Calculated properties

When initially bare TiN(100), after adsorbing 1.4 O per nm² (0.71 nm² cell) is calculated with rev-vdW-DF2//r2SCAN+rVV10 (remark: a rebuilt layer, which a real surface needn't reach), the work function is 4.51 eV and the shift in work function (ΔΦ) caused by the surface modification is 1.33 eV.